According to BEEF-vdW, on RPBE's structures, the (001) face of Na3PdAs3 in C2/m has a BEEF-vdW adsorption energy of OH of -0.52 eV, a BEEF-vdW adsorption energy of OOH of 2.54 eV and a ΔE(*OH) − ΔE(*OOH) from DFT with BEEF-vdW of -3.06 eV.

At the BEEF-vdW, on RPBE's structures level, the (10-10) surface of CuIr2O6 in P321 shows a BEEF-vdW adsorption energy of OH of 0.29 eV, a BEEF-vdW adsorption energy of OOH of 3.16 eV and a ΔE(*OH) − ΔE(*OOH) from DFT with BEEF-vdW of -2.86 eV.

At the BEEF-vdW, on RPBE's structures level, the (111) surface of DyCuIn in F-43m shows a BEEF-vdW adsorption energy of OH of -2.06 eV, a BEEF-vdW chlorine adsorption energy E_ads of -2.90 eV and a chlorine adsorption energy minus OH adsorption energy calculated with the BEEF-vdW functional of -0.84 eV.

According to BEEF-vdW, on RPBE's structures, the (111) surface of Cu2IrGa in P4/mmm has a BEEF-vdW adsorption energy of OH of 0.15 eV, a BEEF-vdW chlorine adsorption energy E_ads of -0.93 eV and a chlorine adsorption energy minus OH adsorption energy calculated with the BEEF-vdW functional of -1.08 eV.

At the BEEF-vdW, on RPBE's structures level, the (01-11) face of Pd2CuGa6 in P-3m1 (remark: relaxed again to a volume 8% larger than its try's) shows a BEEF-vdW adsorption energy of OH of -0.18 eV, a BEEF-vdW adsorption energy of OOH of 3.07 eV and a ΔE(*OH) − ΔE(*OOH) from DFT with BEEF-vdW of -3.26 eV.

According to BEEF-vdW, on RPBE's structures, the (101) surface of Ti2CN in P4/mmm (slab: large) has a BEEF-vdW adsorption energy of OH of -2.66 eV.

According to BEEF-vdW, on RPBE's structures, the (301) surface of Pd6CuZn2 in P42/mnm has a BEEF-vdW adsorption energy of OH of 0.32 eV, a BEEF-vdW adsorption energy of OOH of 3.57 eV and a ΔE(*OH) − ΔE(*OOH) from DFT with BEEF-vdW of -3.25 eV.

At the BEEF-vdW, on RPBE's structures level, the (111) face of ErCu4Ag in F-43m shows a BEEF-vdW adsorption energy of OH of -1.63 eV, a BEEF-vdW chlorine adsorption energy E_ads of -2.27 eV and a chlorine adsorption energy minus OH adsorption energy calculated with the BEEF-vdW functional of -0.65 eV.

According to BEEF-vdW, on RPBE's structures, the (301) surface of CuAu6Zn2 in P42/mnm has a BEEF-vdW adsorption energy of OH of 0.17 eV, a BEEF-vdW adsorption energy of OOH of 3.45 eV and a ΔE(*OH) − ΔE(*OOH) from DFT with BEEF-vdW of -3.28 eV.

According to BEEF-vdW, on RPBE's structures, the (10-10) face of Ti2InN in P6_3/mmc (slab: large) has a BEEF-vdW adsorption energy of OH of -1.46 eV.

At the BEEF-vdW, on RPBE's structures level, the (11-20) face of C14 Laves phase Mo2Ni3Si shows a BEEF-vdW adsorption energy of OH of -1.17 eV, a BEEF-vdW chlorine adsorption energy E_ads of -2.00 eV and a chlorine adsorption energy minus OH adsorption energy calculated with the BEEF-vdW functional of -0.83 eV.

According to BEEF-vdW, on RPBE's structures, the (201) face of Lu2Cu2In in P4/mbm has a BEEF-vdW adsorption energy of OH of -2.00 eV, a BEEF-vdW chlorine adsorption energy E_ads of -2.42 eV and a chlorine adsorption energy minus OH adsorption energy calculated with the BEEF-vdW functional of -0.42 eV.